Simulation summary

Within PBE+D3(BJ), a nanosheet of calcium dichloride is found to have an EA of 2.45 eV.

A sheet of CdCl2 (two layers, parallel, Cl over Cd) was studied in HSE06 hybrid DFT, where its EA equals 3.77 eV.

Within DFT-LDA, a nanosheet of tungsten(IV) telluride (2L, θ = 0°, Te-over-hollow registry) (remark: doubtful) is found to have an EA of 3.88 eV.

A nanosheet of gallium monoselenide (180°-twisted bilayer, Se-on-Se stacking) was studied in LAK, where its EA equals 3.31 eV.